First-principles data

PBE0 run on ZnO finished: calculated widest gap near the Fermi level = 3.222 eV, calculated gap between filled and empty levels = 3.222 eV [lab value: band gap = 3.4 eV (0 K)]
LDA run on ordered Mg0.5Zn0.5Se (P3m1, no. 156) finished: electron effective mass = 0.12 m_e
PBEsol run on rocksalt SnTe, neutral Te vacancy, supercell size: 32 atoms finished: calculated gap between filled and empty levels = 0.021 eV
r2SCAN run on CdZn2STe2 (Cm, no. 8), neutral Te vacancy (next to 1 Cd and 3 Zn), supercell size: 36 atoms finished: mean outward shift of the defect site's first shell of neighbours = -0.158 Å, largest shift of a host atom = 1.429 Å
PBE run on (100) ordered Zr0.5Ti0.5Si surface (Pmn2_1, no. 31), 3.7 Å thick film finished: density of states within about 0.2 eV of the Fermi level = 0.717 states/eV per atom
PBEsol run on (001) B20 NiSi surface, 4.5 Å thick film finished: surface energy = 1.2 J/m2
LDA run on (010) Cd3ZnS2Se2 surface (Cm, no. 8), 6.2 Å thick film finished: ionization potential = 6.1 eV
HSE06 run on K6ZnS4 (P6_3mc, no. 186) finished: calculated widest gap near the Fermi level = 3.077 eV, calculated gap between filled and empty levels = 3.077 eV